Task: estimate the r2SCAN with independent particles and HSE06's gap, at 589 nm result for In2Si2O7 [C2/m].
Answer: birefringence Δn at 589 nm for a photon energy below the direct gap 0.069 and real part of the refractive index at 589 nm (provided the direct gap exceeds the photon energy) 1.76

Task: estimate the r2SCAN with independent particles and HSE06's gap, at 589 nm result for TiGeO4 [I41md].
Answer: birefringence Δn at 589 nm for a photon energy below the direct gap 0.141 and real part of the refractive index at 589 nm (provided the direct gap exceeds the photon energy) 2.28

Task: estimate the r2SCAN+U with independent particles and r2SCAN+U's gap, at 589 nm result for cavoite (CaV$_3$O$_7$).
Answer: birefringence Δn at 589 nm for a photon energy below the direct gap 0.280 and real part of the refractive index at 589 nm (provided the direct gap exceeds the photon energy) 2.18

Q: What does r2SCAN with independent particles and HSE06's gap, at 589 nm give for ZnAl$_2$O$_4$ spinel?
A: The birefringence Δn at 589 nm for a photon energy below the direct gap is 0.000 and the real part of the refractive index at 589 nm (provided the direct gap exceeds the photon energy) is 1.75.

Q: What does r2SCAN+rVV10 with independent particles and HSE06's gap, at 589 nm give for BeAl2SiN4 [I-42m]?
A: The birefringence Δn at 589 nm for a photon energy below the direct gap is 0.003 and the real part of the refractive index at 589 nm (provided the direct gap exceeds the photon energy) is 2.05.

Q: What does r2SCAN with independent particles and HSE06's gap, at 589 nm give for Ga$_2$Se$_5$ [C2/m]?
A: The birefringence Δn at 589 nm for a photon energy below the direct gap is 1.704 and the real part of the refractive index at 589 nm (provided the direct gap exceeds the photon energy) is 3.89.

Q: What does r2SCAN with independent particles and HSE06's gap, at 589 nm give for NaNd5Se8 [I-4] (remark: 4f levels left out)?
A: The birefringence Δn at 589 nm for a photon energy below the direct gap is 0.020 and the real part of the refractive index at 589 nm (provided the direct gap exceeds the photon energy) is 3.14.

Task: estimate the r2SCAN+rVV10 with independent particles and HSE06's gap, at 589 nm result for InGaS$_3$ [P6$_1$].
Answer: birefringence Δn at 589 nm for a photon energy below the direct gap 0.029 and real part of the refractive index at 589 nm (provided the direct gap exceeds the photon energy) 2.50

Task: estimate the r2SCAN with independent particles and HSE06's gap, at 589 nm result for YCrO3 [Pnma].
Answer: birefringence Δn at 589 nm for a photon energy below the direct gap 0.038 and real part of the refractive index at 589 nm (provided the direct gap exceeds the photon energy) 2.13

Task: estimate the r2SCAN with independent particles and HSE06's gap, at 589 nm result for RbPbIO$_6$ [P6$_3$22].
Answer: birefringence Δn at 589 nm for a photon energy below the direct gap 0.117 and real part of the refractive index at 589 nm (provided the direct gap exceeds the photon energy) 1.83

Task: estimate the r2SCAN+rVV10 with independent particles and HSE06's gap, at 589 nm result for Mg$_4$Te$_3$Se [P$\bar{4}$m2].
Answer: birefringence Δn at 589 nm for a photon energy below the direct gap 0.015 and real part of the refractive index at 589 nm (provided the direct gap exceeds the photon energy) 2.36